When SrMgScPt2 [I-4m2] is calculated with r2SCAN meta-GGA, the volume is 22.4 Å³/atom.